{"formula": "Mn3Ga2O8", "sg": "C2/m", "xc": "r²SCAN+U", "remark": "without LO-TO splitting", "highest Γ-point phonon frequency [cm^-1]": 766}
{"formula": "Ag2MnSiS4", "sg": "I-42m", "xc": "r2SCAN meta-GGA", "remark": "without LO-TO splitting", "highest Γ-point phonon frequency [cm^-1]": 496}
{"formula": "Al2Ge2O7", "sg": "P21/c", "xc": "r2SCAN meta-GGA", "remark": "without LO-TO splitting", "highest Γ-point phonon frequency [cm^-1]": 1079}
{"formula": "MnInZrS3", "sg": "Cmcm", "xc": "r2SCAN meta-GGA", "remark": "has imaginary modes; without LO-TO splitting", "highest Γ-point phonon frequency [cm^-1]": 338}
{"formula": "BaCu2Ga", "sg": "R-3m", "xc": "r2SCAN meta-GGA", "remark": "without LO-TO splitting", "highest Γ-point phonon frequency [cm^-1]": 216}
{"formula": "CuGa2AsS2", "sg": "I-4m2", "xc": "r2SCAN meta-GGA", "remark": "without LO-TO splitting", "highest Γ-point phonon frequency [cm^-1]": 349}
{"formula": "ZnMnGa4Se8", "sg": "C2", "xc": "r²SCAN+rVV10", "remark": "without LO-TO splitting", "highest Γ-point phonon frequency [cm^-1]": 265}
{"formula": "AgP2O6", "sg": "Cmcm", "xc": "r2SCAN meta-GGA", "remark": "without LO-TO splitting", "highest Γ-point phonon frequency [cm^-1]": 1206}
{"formula": "Zn2MnSbO6", "sg": "P1", "xc": "r²SCAN+U", "remark": "without LO-TO splitting", "highest Γ-point phonon frequency [cm^-1]": 708}
{"formula": "BaY(PO4)2", "sg": "C2/m", "xc": "r2SCAN meta-GGA", "remark": "without LO-TO splitting", "highest Γ-point phonon frequency [cm^-1]": 1082}
{"formula": "In3GaO6", "sg": "R-3", "xc": "r2SCAN meta-GGA", "remark": "without LO-TO splitting", "highest Γ-point phonon frequency [cm^-1]": 674}
{"formula": "Ti2Ge3Si", "sg": "C2221", "xc": "r2SCAN meta-GGA", "remark": "without LO-TO splitting", "highest Γ-point phonon frequency [cm^-1]": 360}
{"formula": "NiPdO3", "sg": "R-3", "xc": "r²SCAN+U", "remark": "without LO-TO splitting", "highest Γ-point phonon frequency [cm^-1]": 616}
{"formula": "CsErCdTe3", "sg": "Cmcm", "xc": "r²SCAN+rVV10", "remark": "without LO-TO splitting", "highest Γ-point phonon frequency [cm^-1]": 171}
{"formula": "KCa(NH2)3", "sg": "P21/c", "xc": "r2SCAN meta-GGA", "remark": "without LO-TO splitting", "highest Γ-point phonon frequency [cm^-1]": 3481}
{"formula": "Ca2ZnO3", "sg": "Cmc21", "xc": "r2SCAN meta-GGA", "remark": "without LO-TO splitting", "highest Γ-point phonon frequency [cm^-1]": 544}